Simulation summary

## perovskite CaTiO3 with 1 Na for Ca and 1 Ta for Ti in 8 formula units, one quasi-random cell, stress-free
HSE06 on r²SCAN+rVV10 geometries results
remark: not checked against measurements; the perovskite cell's tilts and polarity may come from its cation order
ΔEf w.r.t. 0.875 CaTiO3 + 0.125 NaTaO3 (both perovskite): 21.0 meV per formula unit